DFT results

With HSE06-D3(BJ)//r2SCAN+rVV10, we obtain for the reaction O-H* + O-Zr(C5H5)(NMe2)2* → (O)2Zr(C5H5)(NMe2)* + HNMe2 (later ligand exchange; following O-H* + ZrCp(NMe2)3 → O-Zr(C5H5)(NMe2)2* + HNMe2; the grafted Zr is bonded to two O of the surface) on hydroxylated monoclinic HfO2(-111) with 2.3×10¹⁴ cm⁻² terminal and 2.3×10¹⁴ cm⁻² bridging OH groups (1.31 nm² surface cell) (remark: r2SCAN+rVV10 missed its lab check on barriers; a higher saddle may lie on the way) an activation barrier of 1.31 eV, a reverse barrier (from the adsorbed products) of 0.44 eV and an overall barrier (largest rise from any state to a later one, desorption included) of 1.43 eV. Calculations on the etch step (*N)2(*NH)Si(OH) + HF(g) + H2O(g) → (*N)(*NH)SiF(OH) + *NH + H2O(g) (HF breaking the Si-N back bond (to *N), with H2O as the proton's relay) on β-Si3N4(0001) slab capped with 6.0 OH/nm² and 6.0 NH/nm² (1.50 nm² surface cell) with HSE06-D3(BJ)//r2SCAN+rVV10 with a ωB97M-V cluster correction (remark: r2SCAN+rVV10 missed its lab check on barriers; a higher saddle may lie on the way; the saddle covers only a later part of the step; the surface is metastable, as it has a lower form) yield an activation barrier (from the adsorbed state) of 1.37 eV, a transition-state energy (relative to the separated reactants) of 0.23 eV and an overall barrier (largest rise from any state to a later one, desorption included) of 1.37 eV. Calculations on the etch step (*Ge)GeF3 + HF(g) + HF(g) → *GeH + GeF4(g) + HF(g) (HF breaking the last Ge-Ge back bond, with a second HF as the proton's relay; once the site has reacted with 2 HF) on Ge(111) surface with each topmost Ge atom bonded to one H atom (1.25 nm² surface cell) with HSE06-D3(BJ)//r2SCAN+rVV10 (remark: r2SCAN+rVV10 missed its lab check on barriers; other bonds change too) yield an activation barrier (from the adsorbed state) of 2.39 eV and a transition-state energy (relative to the separated reactants) of 1.59 eV. Calculations on the reaction O-SiH2(NEt2)* + N2H4 → O-SiH2(NHNH2)* + HNEt2 (co-reactant's ligand exchange; following O-H* + SiH2(NEt2)2 → O-SiH2(NEt2)* + HNEt2; the grafted Si is bonded to one O of the surface) on OH-terminated α-cristobalite SiO2(101) with 4.9 OH nm⁻² as single silanols (1.63 nm² supercell) with rev-vdW-DF2//r2SCAN+rVV10 (remark: r2SCAN+rVV10 missed its lab check on barriers; a higher saddle may lie on the way) yield an activation barrier (from the adsorbed state) of 0.75 eV, a transition-state energy (relative to the separated reactants) of -0.11 eV and an overall barrier (largest rise from any state to a later one, desorption included) of 0.98 eV.